{"formula": "Tl2OsO5", "sg": "P21/c", "xc": "r²SCAN", "magnetic moment per atom [Bohr magnetons per atom]": 0.0}
{"formula": "Ta8W6Mo2PtC8N7", "sg": "P-6m2", "xc": "GGA-PBEsol", "G [GPa]": 241, "E [GPa]": 592}
{"formula": "Pr4Ni25", "sg": "R-3m", "xc": "r²SCAN", "remark": "4f moments left out", "max. atomic moment [μB]": 0.69, "magnetisation μ0M [T]": 0.33, "absolute value of the spin polarization at EF [%]": 60, "lowest energy among non-FM spin configurations, referenced to FM [meV per magnetic atom]": 8}
{"formula": "AlCu9", "sg": "Pbcm, #57", "xc": "GGA-PBEsol", "calculated band gap Eg [eV]": 0.0}
{"formula": "Ga16As15I", "sg": "P3m1, #156", "xc": "r2SCANh", "calculated minimum direct energy gap [eV]": 1.50, "crystallographic density Dx [g cm⁻³]": 5.28, "energy relative to competing phases [meV/atom]": 83}
{"formula": "In2Pt3", "sg": "Pnma, #62", "xc": "r²SCAN", "G [GPa]": 50, "E [GPa]": 137}
{"formula": "AlCoTa", "sg": "Imma, #74", "xc": "r²SCAN", "crystallographic density Dx [g cm⁻³]": 10.63, "energy relative to competing phases [meV/atom]": 88, "cohesive energy [eV per atom]": 5.79, "electronic density of states at the Fermi level N(EF) [per eV per atom]": 0.58}
{"formula": "MgLuCaLiS4", "sg": "P2/m, #10", "xc": "GGA-PBEsol", "calculated band gap Eg [eV]": 2.1}